Simulation summary

cubic IrRhAl2(1 1 0) (space group Fm-3m, #225), 8.4 Å film
functional: PBEsol
surface energy: 2.13 J/m2

cubic HfRhNiSn(1 1 0) (space group F-43m, #216), 9.0 Å film
functional: PBEsol
surface energy: 1.56 J/m2

Mn4Fe2PtNi3 (space group P4mm), (110) surface, 6.0 Å film
functional: PET-OMat-S (machine-learned potential)
surface energy: 2.05 J/m2

trigonal MnNi3Ga2(10-10) (space group P-3m1, #164), 14.0 Å film
functional: r2SCAN
surface energy: 1.82 J/m2